Simulation summary

(100)-oriented Co3NiU4 surface (P-4m2)
functional: r2SCAN
surface energy: 1.99 J/m2